r2SCAN+rVV10 gives the reaction SnH4(g) + H* → SnH3* + H2(g) (exchange with a surface group; the molecule's Sn atom gives one of its own H atoms to the leaving group, and takes the surface's) at a surface Si atom on H-covered Si(110) (surface cell area 1.25 nm²) a zero-point energy correction to the activation energy from the adsorbed state of -0.09 eV, a ΔZPE of the transition state relative to the separated reactants of -0.07 eV, a change in zero-point energy on adsorption, before reaction of 0.03 eV and a zero-point vibrational contribution to the energy of reaction, from isolated reactants to isolated products of -0.08 eV.
r2SCAN+rVV10 predicts that the reaction O-TaCl4* + BH3 → O-TaHCl3* + BH2Cl (ligand swap with a co-reactant; following O-H* + TaCl5 → O-TaCl4* + HCl; the grafted Ta is bonded to one O and one OH of the surface) on α-cristobalite SiO2(101) with 4.9 single silanols per nm² (1.63 nm² cell) (remark: the saddle may be that of another motion) has a zero-point energy correction to the activation energy from the adsorbed state of -0.11 eV and a ΔZPE of the transition state relative to the separated reactants of 0.04 eV.